crystal & space group & functional & net magnetization [μ_B/atom] \\
\hline
InSiS$_{3}$ & P$\bar{3}$1m & r2SCAN & 0.00 \\
Ba2MnCd2As2O2 & I4/mmm & r2SCAN & 0.00 \\